First-principles data

At the TASK on r2SCAN+rVV10 geometries level, HfS2 (P-3m1) with 11.1% of the Hf sites occupied by V (1.7×10²¹ cm⁻³) (bulk layered crystal, periodic array of neutral dopants, at the undoped r2SCAN+rVV10 lattice, no spin-orbit coupling) (remark: not checked against measurements) shows a calculated mean energy of the second-lowest majority-spin V d level in the gap (above the valence band edge) of 0.61 eV, a calculated bottom of the second-lowest majority-spin V d level in the gap (above the valence band edge) of 0.53 eV, a calculated top of the second-lowest majority-spin V d level in the gap (above the valence band edge) of 0.63 eV, a filling of the second-lowest majority-spin V d level in the gap of 0.0 % and a share on V of the second-lowest majority-spin V d level in the gap of 81 %.